With DFT-PBEsol, we obtain for the (010) facet of HfNbZr3 [P-1] (7.0 Å slab) a work function Φ of 3.80 eV.
With HISS, we obtain for a (101) film of Mn2Ta3W (parent-cubic {310} orientation, thickness of about 12 Å, with replacement of the outermost manganese by iron) (remark: doubtful: the result may owe much to the strain of another method's geometry) a work function Φ of 4.30 eV.
With DFT-HSE06, we obtain for tin-site antimony (SbSn) (site 2 of 2) in a sheet of HfPtSe8Sn2 (substitution level 1/6) a work function Φ of 5.62 eV.
Calculations on the (100) facet of CHf2NZr2 [Cmmm] (11.3 Å slab) with GAM yield a work function Φ of 3.37 eV.